Computed values

At the HSE06 hybrid DFT level, TaNbCu3Al3 (space group P4mm, tetragonal) ((001)-plane biaxial strain: -1.5%) shows a min. optical phonon freq. at Γ (imag. as negative) of 110.7 cm^-1.

At the r2SCAN+D4 level, CuMgZnAlTe4 (space group I-4, tetragonal) shows a theoretical band gap E_g of 1.92 eV.

At the MACE-MPA-0 (machine-learned potential) level, Li2PbGeCl6 (space group R3, rhombohedral) shows a ΔE_f of -1.41 eV atom⁻¹.

According to GGA-PBEsol, Al6As5Sb (space group P3m1, trigonal) ((0001)-plane biaxial strain: +3%) has a cell volume per atom of 25.0 Å³/atom.

According to MACE-MPA-0 (machine-learned potential), BaAlAu2Zn (space group I-4m2, tetragonal) (remark: without LO-TO splitting) has a highest-frequency Γ mode without LO–TO splitting of 217 cm^-1.

According to PBEsol+D3(BJ), ordered Rb0.5Li2.5Bi (space group P3m1, trigonal) has a ΔE_f of -0.50 eV atom⁻¹.

At the rVV10 level, TiMoSeTe3 (space group P3m1, trigonal) shows a ΔE_f of -0.41 eV atom⁻¹.

According to evGW0@r2SCAN, MgCO3 (magnesium carbonate) (space group P321, trigonal) (+1% uniaxial strain parallel to [0001]) has a theoretical lowest direct bandgap of 9.074 eV.

At the HSEsol level, RePd8 (space group I4/mmm) shows a mean density of states in a window of roughly ±0.2 eV centred on E_F of 0.539 states/eV per atom.

According to r2SCAN+D3(BJ), 1T-PtSe2 (space group P-3m1) (+0.75% shear strain between [11-20] and [0001]) has a min. optical phonon freq. at Γ (imag. as negative) of 176.7 cm^-1.

According to GGA-PBEsol, MgSm2Y (space group P4mm) (remark: without LO-TO splitting) has a highest-frequency Γ mode without LO–TO splitting of 206 cm^-1.

According to HSE06 hybrid DFT, Ti4PtCu (space group P4/mmm) has a min. optical phonon freq. at Γ (imag. as negative) of 101.5 cm^-1.

At the N12 level, CuGa2AsS2 (space group I-4m2, tetragonal) shows a ΔE_f of -0.45 eV atom⁻¹.

At the BLYP level, InB3N4 (space group P-4m2, tetragonal) (remark: doubtful) shows a directional harmonic mean hole mass ⟨1/m_h*⟩⁻¹ of 0.832 m_0.

At the HISS level, NiAuAgIn (space group I-4m2) shows a mean density of states in a window of roughly ±0.2 eV centred on E_F of 0.339 states/eV per atom and a Fermi velocity averaged over the Fermi surface of 10.08 10⁵ m/s.

According to GGA-PBEsol, NiCuAl2 (space group Cm) has a bulk resistivity at room temperature of 7.1 μΩ cm.

According to r2SCAN meta-GGA, InGa2AlSb4 (space group C2/m, monoclinic) has a mean density of states in a window of roughly ±0.2 eV centred on E_F of 0.469 states/eV per atom.

At the PBEsol+D3(BJ) level, SbSBr (antimony sulfobromide) (space group C2/m, monoclinic) (pressure: 4 GPa) shows a theoretical lowest direct bandgap of 1.277 eV. In experiments on SbSBr (Pnma) at ambient pressure, the optical gap is 2.2 eV (approximate, light absorption).

At the GGA-PBEsol level, Tl3VO4 (thallium(I) orthovanadate) (space group Imm2, orthorhombic) (-0.75% uniaxial strain parallel to [100]) shows an E_strain of 0.169 meV atom⁻¹ and a uniaxial stress (tension positive) of -0.400 GPa.

According to optB88-vdW, CaZrPt2 (space group P4/mmm, tetragonal) (remark: doubtful) has a mean density of states in a window of roughly ±0.2 eV centred on E_F of 0.587 states/eV per atom and a Fermi velocity averaged over the Fermi surface of 4.980 10⁵ m/s.

At the GGA-PBEsol level, HfTiTa6Si4 (space group Amm2, orthorhombic) shows a theoretical band gap E_g of 0.00 eV.

According to HSE06 hybrid DFT, NaCaAlH6 (space group F-43m, cubic) has a theoretical band gap E_g of 3.21 eV.

At the BEEF-vdW level, Li2HfP2 (space group P-3m1, trigonal) shows a ΔE_f of -0.95 eV atom⁻¹.

According to r2SCAN-L, CrAu5 (space group Cmmm, orthorhombic) has a magnetic moment per atom of 0.00 μB per atom.